formula	space group	case	theory	result
Ba2TiVO6	P4/mmm	-	HSE06	maximum atom-resolved spin moment 0.955 Bohr magnetons
SrCaNiF6	Aea2	-	PBE+U	maximum atom-resolved spin moment 1.840 Bohr magnetons
manganous chloride	C2/m, no. 12	(001)-plane biaxial strain: -3%, cell clamped out of plane	rev-vdW-DF2	maximum atom-resolved spin moment 4.374 Bohr magnetons; E(ε) − E(0) 12.20 meV/atom; avg. in-plane stress (+ = tension) -2.787 GPa
NaVPO5	C2/c, no. 15	spins antiparallel between neighbouring (001) planes	r2SCAN	maximum atom-resolved spin moment 0.987 Bohr magnetons; energy relative to the ferromagnetically initialized configuration 11.65 meV per V atom
MnZn7O8	P3m1	-	r2SCAN	maximum atom-resolved spin moment 4.460 Bohr magnetons
Li4Fe3NiO8	R-3m, no. 166	-	WC	maximum atom-resolved spin moment 1.295 Bohr magnetons
MnFeCoNi5	P4/mmm	on the lattice of MnFePtNi5	LDA	maximum atom-resolved spin moment 2.886 Bohr magnetons
KV3F10	P6_3mc, no. 186	-	PBE+U	maximum atom-resolved spin moment 1.900 Bohr magnetons